Simulation summary

RPBE run on asymmetric 27.8° grain boundary (2 -8 7)/(-10 4 1) (Σ13) in L12 Al3Lu (remark: not checked against measurements; a lower structure may exist) finished: γGB = 0.82 J/m²
r²SCAN + Landauer transport run on the bcc Mo(110) / 7.1 C atoms per nm² / bcc W(110) junction, listed from the bottom up, strained by up to 0.3%, close-packed rows parallel (remark: this method missed its lab check on sharp joins of pure metals; an idealized interface; a lower structure may exist) finished: resistance–area product (RA) = 1.03 fΩ m², electron reflection coefficient R (mean), bottom Mo side incidence = 58.5 %, R̄ (incident from top W) = 40.6 %, Landauer conductance per unit area = 0.4790 ×10¹⁵ S/m²
HSE06 run on sapphire (Al2O3), point defect O(i), charge -1, spin 1/2, about C2 symmetry, nucleus: O with 4 Al at 1.82 to 1.99 Å, 2.16 Å from the atom with the most spin, mean of 2 alike (remark: this charge is never the stable one) finished: Fermi contact hyperfine coupling a_iso of ¹⁷O = -27.6 MHz, ¹⁷O dipolar hyperfine coupling T (A∥ = a_iso + 2T) = -6.98 MHz, e²qQ/h for ¹⁷O = 2.11 MHz, ηQ = 0.72, local spin population from Voronoi analysis = 0.038 electrons, site-projected net spin of s character (PAW sphere) = 0.003 electrons
ωB97M-V/SMD//B3LYP-D4 with no outer waters run on aqueous conversion of [CuBr(H2O)4]⁺ (square pyramidal, doublet) to [CuBr(H2O)5]⁺ (octahedral, doublet), liquid water as the balancing species (remark: not checked against measurements) finished: standard ΔG at 25 °C = 5.0 kJ/mol
transition-state theory on optB88-vdW//r²SCAN+rVV10 run on clean W(110), reaction [C5H7O2]* + Mo(NtBu)2(NMe2)2 → NMe2* + [C5H7O2]Mo(NtBu)2(NMe2)* (Mo(NtBu)2(NMe2)2 = bis(tert-butylimido)bis(dimethylamido)molybdenum) at a full inhibitor layer of acetylacetone (enol) (bound by Hacac → C5H7O2* + ½ H2; 2.7 per nm²), less one molecule per cell,, supercell area 1.48 nm², p_gas = 10 Pa (remark: not checked against measurements; from a constrained structure, not a true saddle; with estimated vibrations) finished: log₁₀ of the net reaction rate per surface site (s⁻¹) at 150 °C, side reactions ignored = -24.1, log₁₀ of the net reaction rate per surface site (s⁻¹) at 250 °C, side reactions ignored = -20.7, log₁₀ of the net reaction rate per surface site (s⁻¹) at 350 °C, side reactions ignored = -18.4
transition-state theory on r²SCAN+rVV10 run on HfAl2O5 glass, reaction Al-O + NH3 → Al-NH2 + H-O of one molecule with one Al-O bond, for one representative 1.82 Å Al–O bond, attacked Al coordinated by 5 O, leaving O by 3 Al, at 98° and 132° to the breaking bond (remark: not checked against measurements; a learned potential made the glass; other bonds change too; may be several orders of magnitude too high; the search is unsure in glasses with a metal; includes the molecule's move from another atom, where it may react more easily; the attacked bond doesn't fully break; no tunnelling or back reaction) finished: log₁₀ k (k in s⁻¹, from the reactant complex, 25 °C) = -11.2
scalar-relativistic MP2 run on an isolated pair of neutral As and Kr atoms, lowest electronic state found, classical scattering by the repulsive part of the potential, by centre-of-mass energy (remark: not checked against measurements) finished: momentum-transport cross section for collisions at 100 eV = 4.44 Å², momentum-transport cross section for collisions at 300 eV = 2.66 Å², momentum-transport cross section for collisions at 1000 eV = 1.43 Å²
rev-vdW-DF2 run on elementary step star-C4(ads) → CCC(ads) + C(ads) on the Si termination of NiSi2(111), star-C4: three bare carbon atoms around a fourth (remark: the surface itself rearranges; the barrier may be far too high, as the path may not begin at the reactant's lowest pose) finished: C–C distance at the transition state (breaking bond) = 1.88 angstrom, magnitude of the imaginary frequency at the transition state in the rigid-slab approximation = 451 cm⁻¹, Bader charge on the adsorbate in the transition state (net) = -3.82 e, ZPE difference between transition state and initial state = -0.12 eV
optB88-vdW//rev-vdW-DF2 run on the reaction NH* + O* → OH* + N* on Si-terminated CoSi2(111) (remark: not checked against measurements; the surface itself rearranges) finished: reaction energy for separately adsorbed reactants and products = 0.42 eV
scalar-relativistic r²SCAN run on free pair of neutral krypton and ruthenium atoms, most stable electronic state found within the spin-unrestricted approach (remark: spin-contaminated, so the true ground state's may differ) finished: net unpaired electron count at an internuclear distance of 0.3 Å = 0.00
r²SCAN run on Mo1 P1 (space group P-6m2), unsupported (10-10) film with a thickness of 1.68 nm, made, [1-210] transport at 300 K, 12 atomic planes, top and bottom surfaces differ, upper one terminated by P (remark: not checked against measurements) finished: ballistic conductance per unit width at E − EF = -0.2 eV = 11.7 G₀/nm, ballistic conductance per unit width at E − EF = -0.1 eV = 12.0 G₀/nm, ballistic conductance per unit width at E − EF = +0.1 eV = 11.5 G₀/nm, ballistic conductance per unit width at E − EF = +0.2 eV = 11.3 G₀/nm
PBEsol + Boltzmann transport with a constant relaxation time run on L21 Ni2ZnGe, crystal structure from r2SCAN (remark: the same calculation in r2SCAN missed its lab check on Hall coefficients for a constant mean free path) finished: weak-field ordinary Hall coefficient at 295 K = 0.455 ×10⁻¹⁰ m³/C
RPBE run on C1 Si1 (space group P63mc), 4H, uniaxial tensile stress along [0001] finished: tensile stress (true) at 15% extension = 43.0 GPa, tensile stress (true) at 16.2% extension = 42.5 GPa, tensile stress (true) at 17.5% extension = 41.2 GPa
r²SCAN on r²SCAN+rVV10 geometries run on a free-standing (111) film of 5 cation layers cut from polar orthorhombic (Pca21) ZrO2, polar axis c, bare (remark: not checked against measurements) finished: relative energy of the parent bulk polymorph, referenced to bulk monoclinic P21/c = 50.0 meV per cation, vacuum level step across the film (positive-polarization side minus negative-polarization side) = -1.44 eV
r²SCAN run on Al at the (11-21)[1-100] symmetric tilt grain boundary of hcp Ru, one Ru atom replaced by solute per 0.84 nm² of GB, 1.9 Å from the boundary plane (remark: this method missed its lab check) finished: segregation energy relative to a substitutional site in bulk Ru (negative = favorable segregation) = -0.32 eV
r²SCAN run on Ia-3 In2O3 with 9.5×10²⁰ Ge atoms/cm³ occupying 3.12% of the In positions, periodic array of neutral dopants, site beside 6 O, at the undoped r2SCAN lattice, site symmetry -3 (remark: the same calculation in HSE06 missed its lab check; another form is close in energy, and other methods may prefer it) finished: relative change in optical effective mass due to spin-orbit coupling for the undoped host with rigid bands at the same electron density = 0.0 %
ωB97M(2)//PBE0-D3(BJ) run on the gas-phase reaction SeH2 + NH3 → SeH(NH2) + H2 (remark: not checked against measurements) finished: reaction enthalpy at 298 K = 105.4 kJ/mol
ωB97M-V//ωB97X-D3(BJ) run on gas-phase dissociation GeCl4(NHMe2) → GeCl3(NHMe2) + Cl (remark: not checked against measurements) finished: 0 K bond dissociation energy = 3.26 eV
RPBE//rev-vdW-DF2 run on decomposition of surface-bound MoO2F to surface-bound MoO2 and fluorine adatom on Mo(110) finished: activation energy from the adsorbed reactant = 0.79 eV
PBE0-D3(BJ)/SMD//B3LYP-D4 run on Si–N bond cleavage in Si(OH)3-N(SiH3)2 (a silicon nitride cluster model) by HF2⁻ with NH4⁺ in aqueous solution, 3 additional explicit water molecules, 1 M preassociated etchant, associative pathway (remark: this method missed its lab check) finished: Gibbs free energy of the product complex relative to the separated reactants at 25 °C = -23.0 kJ/mol
r²SCAN+rVV10 run on antipolar HfO2 (orthorhombic, Pbca, No. 61) with an overall Zr cation-site occupancy of 25% and dopants filling consecutive cation planes in sequence parallel to the polar phase's ac plane, fully relaxed Hf24Zr8O64 supercell finished: shortest lattice parameter of the pseudocubic cell = 5.002 angstrom, intermediate pseudocubic lattice parameter = 5.056 angstrom, longest pseudocubic lattice parameter = 5.229 angstrom
PBEsol on rescaled r²SCAN geometries run on Ni1 Si1 (space group Pnma), point defect F(i), preferred site, F from HF with H2 evolution (remark: not checked against measurements) finished: E_sol (no ZPE) = 3.65 eV, impurity solution energy after r2SCAN zero-point correction = 3.60 eV
HSE06 run on 3C-GaP, point defect V(P), charge +2, spin 1/2, about C3v symmetry, nucleus: Ga with 4 P at 2.35 to 2.40 Å, 3.66 Å from the atom with the most spin, mean of 6 alike (remark: this charge is never the stable one; the isotropic part lacks core polarization) finished: gallium-69 hyperfine parameter along the principal axis of weakest coupling = 21.6 MHz, ⁶⁹Ga principal hyperfine coupling constant (second largest in magnitude) = 22.1 MHz, principal value of A(⁶⁹Ga) with the greatest magnitude = 26.2 MHz
rev-vdW-DF2//r²SCAN+rVV10 run on methylated amorphous SiO2 (a model of SiOCH), with 2.8 Si-CH3 and 1.4 OH per nm², reaction OH* + EtOH → OEt* + H2O (EtOH = ethanol), 1.45 nm² cell (remark: r2SCAN+rVV10 missed its lab check on barriers; one patch of a glass that a learned potential made; the slab may have a lower form) finished: ΔE‡ (from the adsorbed state) = 1.22 eV, transition-state level, with the zero of energy at the separated reactants = 0.49 eV
ωB97X-D3(BJ) run on gaseous SiF3(O2CH)⁺, doublet, cation of: trifluoro(formato)silane finished: smallest angle subtended at silicon by its fluorine and oxygen neighbours = 60 deg, ∠(F–Si–O)_max = 121 deg, θ(O–Si–O) = 43 deg
optB88-vdW//rev-vdW-DF2 run on SiH2F2* → SiH2F* + F* on the Si-terminated TaSi2(10-12) surface (remark: not checked against measurements) finished: reaction energy for separately adsorbed reactants and products = -0.01 eV
r²SCAN with semicore states run on amorphous phase of InGaZnO4 (270 K/ps quench), O atom (bonded to 2 In, 1 Ga and 1 Zn at 1.99 to 2.20 Å), defect-free quenched configuration #8 (remark: such values missed their lab check; a learned potential made the glass) finished: NQCC C_Q for ¹⁷O = -2.55 MHz
detailed balance with unit sticking on r²SCAN+rVV10//rev-vdW-DF2 run on IrCl3 on the silicon-terminated IrSi(011) surface, Miller index referred to axes b < a < c (remark: the same calculation in rev-vdW-DF2 missed its lab check on binding energies; a bond is so stretched that an adsorbate may be little more than its pieces; some starts fell apart, so it may be short-lived) finished: log10 of the desorption rate constant in s⁻¹ at 200 °C = -34.2, log10 of the desorption rate constant in s⁻¹ at 300 °C = -25.1, log10 of the desorption rate constant in s⁻¹ at 400 °C = -18.8
r²SCAN+rVV10 run on Ti substituting for Al at the 180° domain wall on (10-10) in wurtzite AlN, zigzag-type IDB*, defect charge state +1, defect coverage of one per 93 Å² of wall (remark: not checked against measurements; uncorrected for its images' field, which can attract the wall) finished: defect-to-DW binding energy (positive means attraction) = 0.061 eV, energy difference between the two domains (absolute value) = 0.000 eV
r²SCAN + spin-orbit coupling + Boltzmann transport with a constant mean free path run on Ga1 Mg1 Y1 (space group P-62m), crystal structure from r2SCAN (remark: the same calculation in r2SCAN missed its lab check; the mean Hall coefficient's sign depends on the scattering that is assumed; so anisotropic that a polycrystal's value can lie far from the mean) finished: 295 K ordinary Hall coeff. (low field, B along a, − for electrons, + for holes) = -76.0 ×10⁻¹⁰ m³/C, ordinary Hall coefficient R0 in the low-field limit (T = 295 K, H ∥ c, negative for electrons) = 93.0 ×10⁻¹⁰ m³/C, ordinary Hall coefficient R0 in the weak-field limit at 295 K, averaged over directions (negative for electron-like carriers) = -19.6 ×10⁻¹⁰ m³/C
scalar-relativistic r²SCAN run on free pair of neutral aluminum and tantalum atoms, lowest-energy electronic solution found, classical scattering integral over the repulsive part of the pair potential, energy as ECM (remark: not checked against measurements) finished: momentum-transport cross section for collisions at 100 eV = 3.90 Å², momentum-transport cross section for collisions at 300 eV = 2.34 Å², momentum-transport cross section for collisions at 1000 eV = 1.19 Å², momentum-transport cross section for collisions at 3000 eV = 0.603 Å²
r²SCAN+rVV10 run on shorted FeCAP made of (001)-oriented Pca21 Hf0.5Zr0.5O2 and (111)-oriented, titanium-terminated TiN electrodes, 8 cation planes thick, ordered alloy, rock-salt TiN strained to fit the film, abrupt single-domain model, polarization counted from cubic fluorite, polarized from bottom to top, with one O vacancy between cation planes 3 and 4 from the bottom, on a site that is fourfold in the bulk, one per 79 Å², neutral cell (remark: not checked against measurements; the film became distorted at an interface) finished: E_f(vacancy) (vs. O2 at 0 K, uncorrected) = 6.56 eV, defect-induced change in total Bader electron population of the bottom electrode's host atoms = -0.01, Bader electron transfer ΔN (defect → top-electrode atoms) = -0.01